- amorphous InGaZnO4 quenched at 270 K/ps, Zn atom (neighbours O at 1.89, 1.90, 2.02 and 2.10 Å; nearest metal Ga at 2.73 Å; 2.56 Å from the defect) at interstitial H (charge +1; as a hydroxyl; nearest metals Ga at 2.4 Å, Zn at 2.4 Å, Zn at 2.6 Å, Zn at 2.9 Å and Zn at 3.2 Å): LAK on r2SCAN geometries (remark: such values missed their lab check; a learned potential made the glass) quadrupole coupling C_Q of ⁶⁷Zn -25.6 MHz, field-gradient asymmetry η 0.78